{"formula": "Ni2Ga3", "sg": "P-3m1, No. 164", "xc": "PBEsol", "ρ(300 K) for 8 nm × 8 nm wire [μΩ-cm]": 18.5}
{"formula": "PtZrSe4", "sg": "P-3m1, No. 164", "case": "temperature: 300", "xc": "Boltzmann equation in PET-MAD, on a structure that the potential relaxed and DFT didn't", "average κL at room temperature (MLIP, BTE) [W m⁻¹ K⁻¹]": 19.85, "mean phonon thermal conductivity κph at room temperature for isotopically pure material (Boltzmann transport, machine-learned force field) [W m⁻¹ K⁻¹]": 20.69, "Λ50 at room temperature (phonon BTE, MLIP) [nm]": 104.3}
{"formula": "RbCuO", "sg": "I4/mmm, No. 139", "xc": "rev-vdW-DF2", "density [g/cm3]": 4.18, "energy relative to competing phases [meV per atom]": -56}
{"formula": "monoclinic AgSCN", "xc": "r2SCAN, of the electrons alone, at long wavelengths", "real part of the refractive index": 2.100, "refractive index anisotropy (Δn)": 0.385}
{"formula": "Pb2Si2PoO8", "sg": "R-3m", "xc": "r2SCAN+rVV10", "ΔHf [eV atom⁻¹]": -2.01}
{"formula": "KNbB2O6", "sg": "Pmn21", "xc": "r2SCAN+rVV10", "ΔHf [eV atom⁻¹]": -2.72}
{"formula": "LiNb(BO3)2", "sg": "R-3, No. 148", "case": "temperature: 300, grain: 20", "xc": "Boltzmann equation in PET-MAD, on a structure that the potential relaxed and DFT didn't", "phonon ⟨Γ/ω⟩ at room temperature (MLIP, BTE) [%]": 17.9}
{"formula": "K2Na3(CN2)2(N3)", "sg": "P1", "xc": "r2SCAN", "ΔHf [eV atom⁻¹]": -0.42}